Simulation summary

Within mBEEF, La6GePb2 in Amm2 (remark: doubtful: it includes the strain energy of another functional's geometry) is found to have an E_f of -0.66 eV atom⁻¹.

Nb₁₃LiO₃₃ in No. 12 ([100]–[010] shear strain: +1.5%) was studied in r2SCAN+D3(BJ) (remark: doubtful: the cells may differ in a second way, such as a distortion that only some of them made, so their differences needn't come from the stated change), where its directionally averaged hole effective mass (harmonic mean) equals 7.733 m0 and its E_strain equals 0.130 meV/atom.

Within DFT-PBEsol, YPtAlGe in Cmcm (-4.5% biaxial strain in the (001) plane, other dimensions held) is found to have a calculated electronic band gap of 0.00 eV.

CuNiPt2 in P-1 was studied in EAM (force field), where its bulk modulus equals 201 GPa.